{"formula": "In2GaAlS6", "sg": "No. 187", "xc": "GW (G₀W₀@PBE)", "calculated direct band gap [eV]": 1.242}
{"formula": "TlCr5O8", "sg": "No. 53", "xc": "DFT (r2SCAN)", "total magnetic moment per atom [μ_B/atom]": 1.21}
{"formula": "HfTiCN", "sg": "No. 123", "case": "lattice parameters set to HfZrCN values", "xc": "DFT (PBEsol)", "average nearest-neighbor distance [Å]": 2.289, "⟨d_NN⟩ (Ti site, 6-fold coordination) [Å]": 2.291}
{"formula": "GdRu3", "sg": "Pm-3m", "xc": "DFT (PBEsol)", "atomic volume [Å^3/atom]": 15.9}
{"formula": "NaTi4Co3O12", "sg": "No. 71", "xc": "DFT (r2SCAN)", "largest atomic spin magnetic moment [μB]": 1.990}
{"formula": "BeMg2S2Se", "sg": "No. 156", "xc": "DFT (PBE)", "effective mass of electrons [m_e]": 0.26}
{"formula": "ScInAlN3", "sg": "No. 107", "xc": "DFT (PBEsol)", "length of lattice vector a [Å]": 3.150, "lattice parameter c [Å]": 13.14, "density ρ [g/cm3]": 5.829, "average nearest-neighbor distance [Å]": 2.078, "shortest N–neighbor distance in the first coordination shell [Å]": 2.033, "longest N–X distance (X = first-shell neighbor) [Å]": 2.428}
{"formula": "Dy3Ni4As4", "sg": "No. 47", "xc": "DFT (PBE)", "atomic volume [Å^3/atom]": 17.3}